Task: estimate the r2SCAN+rVV10 result for a free-standing (01-11) film of 6 cation layers cut from hexagonal (P-3m1) La2O3 (indexed on a 3.9 × 3.9 × 6.1 Å cell, at +2% biaxial strain, bare) (remark: this method missed its lab check).
Answer: surface relaxation of the metal-layer spacing d_1,2 compared with the bulk crystal (first layer outermost, mean of both surfaces) -1.4 %, surface relaxation of the metal-layer spacing d_2,3 compared with the bulk crystal (first layer outermost, mean of both surfaces) 0.6 % and surface relaxation of the metal-layer spacing d_3,4 compared with the bulk crystal (first layer outermost, mean of both surfaces) -0.2 %

Q: What does r2SCAN+rVV10 give for a freestanding rutile-type GeO₂ (P42/mnm) nanosheet with (101) faces and a thickness of 6 cation layers (2×1 cell, with 1 × (O replaced by 2 Cl) on each face per 46 Å² cell) (remark: not checked against measurements)?
A: The expansion (+) or contraction (−) of the 1–2 cation layer spacing relative to bulk (numbering starts at the face with the higher vacuum level) is 0.5 %, the expansion (+) or contraction (−) of the 2–3 cation layer spacing relative to bulk (numbering starts at the face with the higher vacuum level) is 0.1 %, the expansion (+) or contraction (−) of the 3–4 cation layer spacing relative to bulk (numbering starts at the face with the higher vacuum level) is 0.0 %, the expansion (+) or contraction (−) of the 4–5 cation layer spacing relative to bulk (numbering starts at the face with the higher vacuum level) is 0.3 % and the expansion (+) or contraction (−) of the 5–6 cation layer spacing relative to bulk (numbering starts at the face with the higher vacuum level) is -0.8 %.

Task: estimate the r2SCAN+rVV10 result for an isolated ZnO(112̄0) slab of 10 cation planes built from the P6_3mc wurtzite phase (with 1 × (O replaced by 2 Cl) on each face per 29 Å² cell) (remark: not checked against measurements).
Answer: surface relaxation of the metal-layer spacing d_1,2 compared with the bulk crystal (first layer outermost, mean of both surfaces) 10.1 %, surface relaxation of the metal-layer spacing d_2,3 compared with the bulk crystal (first layer outermost, mean of both surfaces) -6.5 %, surface relaxation of the metal-layer spacing d_3,4 compared with the bulk crystal (first layer outermost, mean of both surfaces) 3.9 %, surface relaxation of the metal-layer spacing d_4,5 compared with the bulk crystal (first layer outermost, mean of both surfaces) -2.3 % and surface relaxation of the metal-layer spacing d_5,6 compared with the bulk crystal (first layer outermost, mean of both surfaces) 2.0 %

Task: estimate the r2SCAN+rVV10 result for a freestanding (101̄0)-oriented α-Ga₂O₃ (corundum structure, R3̄c) film 10 cation layers thick (indexed on a 5.0 × 5.0 × 13.4 Å cell, with 7 H2O taken up on each face per 67 Å² cell) (remark: not checked against measurements; some molecules are loosely bound and turn easily; sensitive to the arrangement of H).
Answer: expansion (+) or contraction (−) of the 1–2 cation layer spacing relative to bulk (numbering starts at the face with the higher vacuum level) 2.6 %, expansion (+) or contraction (−) of the 2–3 cation layer spacing relative to bulk (numbering starts at the face with the higher vacuum level) -1.1 %, expansion (+) or contraction (−) of the 3–4 cation layer spacing relative to bulk (numbering starts at the face with the higher vacuum level) 0.5 %, expansion (+) or contraction (−) of the 4–5 cation layer spacing relative to bulk (numbering starts at the face with the higher vacuum level) -0.6 %, expansion (+) or contraction (−) of the 5–6 cation layer spacing relative to bulk (numbering starts at the face with the higher vacuum level) 0.3 % and expansion (+) or contraction (−) of the 6–7 cation layer spacing relative to bulk (numbering starts at the face with the higher vacuum level) -0.6 %

Q: What does r2SCAN+rVV10 give for a freestanding (001)-oriented tetragonal HfO₂ (P42/nmc) thin film with a thickness of 6 cation layers (indexed on a 3.6 × 3.6 × 5.2 Å cell, with 2 H2O taken up on each face per 25 Å² cell) (remark: not checked against measurements; the film left that phase as it relaxed, and what it became depends on the search)?
A: The surface relaxation of the metal-layer spacing d_1,2 compared with the bulk crystal (first layer outermost, mean of both surfaces) is 3.5 %, the surface relaxation of the metal-layer spacing d_2,3 compared with the bulk crystal (first layer outermost, mean of both surfaces) is 2.9 % and the surface relaxation of the metal-layer spacing d_3,4 compared with the bulk crystal (first layer outermost, mean of both surfaces) is 2.9 %.